First-principles data

* ordered Sn₀.₅Ge₀.₅ (R3̄m), uniaxial strain ε = +0.75% along [112̄0]: PBE atomic volume 30.0 A^3/atom
* CuInBr4 (P3m1): r2SCAN+D4 (remark: doubtful: it includes the strain energy of another functional's geometry) heat of formation -0.70 eV/atom
* ordered CoGe₀.₂₅Si₀.₇₅ (P2₁), uniaxial strain ε = +3.6% along [010]: r2SCAN+rVV10 computed band gap 0.00 eV
* Ti1 W1 (Cmmm), +0.8% (010) biaxial strain: PBE+SOC density of electronic states g(E) within roughly 0.2 eV on either side of the Fermi level 1.401 states/eV per atom, average vF 3.754 10⁵ m/s
* Al1 Ta3 (Pm3̄n): WC density of electronic states g(E) within roughly 0.2 eV on either side of the Fermi level 1.425 states/eV per atom
* Al1 As1 B2 P2 (P3m1): PBE0@PBE computed smallest valence-to-conduction band gap at the same k-point 3.087 eV
* B1 In2 P3 (P3m1): MACE-MPA-0 (machine-learned potential) atomic volume 21.6 A^3/atom
* Bi1 Nb1 O6 Sn2, nanosheet: r2SCAN a-axis lattice constant 5.556 angstrom, avg. NN distance rNN 2.068 angstrom, out-of-plane distance between the outermost atoms 4.410 angstrom, shortest bond length from Sn to its first coordination sphere 2.152 angstrom, maximum first-shell bond length around tin 2.152 angstrom